Pt4Y3Si4 (Immm) | r²SCAN (remark: metallic, and in good metals electrons carry most of the heat) | bulk over shear modulus 3.30 | longitudinal sound speed 4.50 km/s | transverse sound speed 2.09 km/s | mean sound speed 2.35 km/s | Debye temperature 264 K | minimum lattice thermal conductivity 0.69 W/(m K)